{"formula": "Ca4In2Mn2O11", "sg": "P4/mmm", "xc": "DFT-PBEsol", "remark": "not the ground state", "DOS within ~0.4 eV of EF [states/eV per atom]": 0.131, "DOS spin polarization near EF [%]": 86.20, "maximum spin magnetic moment on a single atom [Bohr magnetons]": 2.604}
{"formula": "ordered Hf0.25Zr0.75Se2", "sg": "Pmmm", "xc": "DFT-PBEsol", "remark": "doubtful", "DOS within ~0.4 eV of EF [states/eV per atom]": 0.407}
{"formula": "TiRuO4", "sg": "P-421m", "case": "[001] axis strained by +1%, remaining dimensions unchanged", "xc": "AM05", "DOS within ~0.4 eV of EF [states/eV per atom]": 0.540}
{"formula": "HfZr5N6", "sg": "P2/m", "case": "+2.4% (001) biaxial strain", "xc": "DFT (r2SCAN)", "DOS within ~0.4 eV of EF [states/eV per atom]": 0.313}
{"formula": "Pd3P", "sg": "Pnma", "case": "-0.8% uniaxial strain along [010]", "xc": "AM05", "DOS within ~0.4 eV of EF [states/eV per atom]": 0.382}
{"formula": "Cr6PSb5", "sg": "R32", "case": "at the lattice parameters of Cr6PAs5", "xc": "DFT-PBE", "DOS within ~0.4 eV of EF [states/eV per atom]": 0.717, "DOS spin polarization near EF [%]": 8.58, "maximum spin magnetic moment on a single atom [Bohr magnetons]": 1.782}
{"formula": "CoCuTe4", "sg": "P21/c", "xc": "DFT-PBE", "DOS within ~0.4 eV of EF [states/eV per atom]": 0.412}
{"formula": "Nb3Te4", "sg": "P63/m", "case": "under uniaxial strain of -3% in the [1-100] direction", "xc": "DFT (r2SCAN)", "DOS within ~0.4 eV of EF [states/eV per atom]": 0.385, "energy difference ΔE with respect to the unstrained lattice [meV per atom]": 5.452, "stress along the uniaxial loading direction (positive for tension) [GPa]": -2.099}